Simulation summary

a-SiO2 with 4.1 F atoms/nm², etch step (*O)3SiF + HF(g) + HF(g) → (*O)2SiF2 + *OH + HF(g) (HF breaking the Si-O back bond, with a second HF as the proton's relay), site: Si, initial bonds: F 1.56 Å, O 1.61 Å, O 1.62 Å, O 1.64 Å, bond broken: 1.64 Å, cell area: 1.45 nm² by r²SCAN+rVV10 (remark: one patch of a glass that a learned potential made; one site of one small amorphous model; the surface is metastable, as it has a lower form) → Si-F distance at the transition state (a bond that the reaction forms) 1.86 Å, F-H distance at the transition state (a bond that the reaction forms) 1.14 Å, O-H distance at the transition state (a bond that the reaction forms) 1.16 Å, F-H distance at the TS (shorter of the two bonds cleaved) 1.15 angstrom, F···H distance in the TS, longer of the two bonds that break 1.19 angstrom, scissile Si–O bond length in the transition structure 1.78 angstrom
ZrO2, antipolar o-phase (Pbca), Mg on 3.12% of cation sites, 1.56% of O sites vacant for charge compensation and another 1.56% of O sites vacant without compensation, relaxed lattice parameters and positions (zero stress), one Zr31MgO62 SQS, no configurational averaging by r2SCAN (remark: not checked against measurements) → shortest lattice parameter of the pseudocubic cell 5.042 angstrom, intermediate edge length of the pseudocubic cell 5.101 angstrom, pseudocubic long-axis length 5.256 angstrom
hexagonal Pd2Si [P-62m], Co replacing Pd (Co_Pd), most favorable crystallographically distinct site, rich conditions limited only by the pure elements or spontaneous vacancies, no other intermetallics or compounds included by PBEsol on r²SCAN geometries (remark: not checked against measurements) → solution energy of Co under Pd-rich conditions, relative to bulk Co 0.73 eV, solution energy of Co under Si-rich conditions, relative to bulk Co -0.42 eV
amorphous In-Ga-Zn oxide (In:Ga:Zn = 2:1:3), O atom (bonded to 1 In, 1 Ga and 1 Zn; 2.91 Å from the defect) at an O vacancy holding one H (charge +1; as H on metal; the missing O was bonded to 2 In and 1 Ga; nearest metals In at 2.1 Å, In at 2.3 Å, Ga at 2.7 Å, Zn at 3.0 Å and Ga at 3.2 Å) by r2SCAN (remark: not checked against measurements; a learned potential made the glass; includes a lasting rearrangement of the glass; without the cell's charged background, about 0.2 eV higher per unit of positive charge; with the core hole its sign may differ) → O 1s XPS binding energy shift (initial-state approximation) referenced to the mean of all O sites in the defect-free film 0.24 eV, ΔEB(O 1s, initial state) with respect to the same site in the defect-free cell 0.01 eV